Q: What does ωB97M-V//ωB97X-D3(BJ) give for the gas-phase dissociation CoEt(CO)4⁺ → CoEt(CO)3⁺ + CO (remark: not checked against measurements; far from the other functionals; the double hybrid and the other functionals disagree)?
A: The dissociation energy D_0 is 0.43 eV.

Q: What does ωB97M-V//ωB97X-D3(BJ) give for the gas-phase dissociation Zn(allyl)2⁻ → Zn(allyl) + allyl⁻ (remark: not checked against measurements)?
A: The dissociation energy D_0 is 1.89 eV.

Q: What does ωB97M-V//ωB97X-D3(BJ) give for the gas-phase dissociation WCl5(OtBu)⁺ → WCl5 + OtBu⁺ (rearranged) (remark: not checked against measurements; the ion is at best metastable)?
A: The dissociation energy D_0 is -0.81 eV.

Task: estimate the ωB97M-V//ωB97X-D3(BJ) result for the gas-phase dissociation Mo(acac)3⁻ → Mo(acac)2⁻ (rearranged) + acac (acac: acetylacetonato) (remark: not checked against measurements; spin-contaminated; a ground state's spin is unsure).
Answer: dissociation energy D_0 3.94 eV

Q: What does ωB97M-V//ωB97X-D3(BJ) give for the gas-phase dissociation Y(NHMe)3⁻ → Y(NHMe)2 + NHMe⁻ (remark: not checked against measurements)?
A: The dissociation energy D_0 is 3.61 eV.

Q: What does ωB97M-V//ωB97X-D3(BJ) give for the gas-phase dissociation Pd(NH2)(acac)⁺ → Pd(NH2) + acac⁺ (rearranged) (acac: acetylacetonato) (remark: not checked against measurements)?
A: The dissociation energy D_0 is 3.50 eV.

Task: estimate the ωB97M-V//ωB97X-D3(BJ) result for the gas-phase dissociation B(SMe)3⁺ → B(SMe)2 + SMe⁺ (rearranged) (remark: not checked against measurements).
Answer: dissociation energy D_0 3.46 eV

Q: What does ωB97M-V//ωB97X-D3(BJ) give for the gas-phase dissociation Hf(NMe2)3(OSiH3)⁺ → Hf(NMe2)2(OSiH3)⁺ + NMe2 (remark: not checked against measurements)?
A: The dissociation energy D_0 is 2.59 eV.

Task: estimate the ωB97M-V//ωB97X-D3(BJ) result for the gas-phase dissociation Y(allyl)3⁺ → Y(allyl)2⁺ + allyl (remark: not checked against measurements).
Answer: dissociation energy D_0 1.12 eV

Q: What does ωB97M-V//ωB97X-D3(BJ) give for the gas-phase dissociation CoEt(CO)4⁻ (rearranged) → CoEt(CO)3⁻ (rearranged) + CO (remark: not checked against measurements; the double hybrid and the other functionals disagree)?
A: The dissociation energy D_0 is 0.65 eV.

Q: What does ωB97M-V//ωB97X-D3(BJ) give for the gas-phase dissociation AsH(NEtMe)2⁻ → As(NEtMe)2 + H⁻ (remark: not checked against measurements; the ion is at best metastable)?
A: The dissociation energy D_0 is 1.55 eV.

Task: estimate the ωB97M-V//ωB97X-D3(BJ) result for the gas-phase dissociation MgCp(OtBu)⁺ → MgCp⁺ + OtBu (remark: not checked against measurements).
Answer: dissociation energy D_0 2.27 eV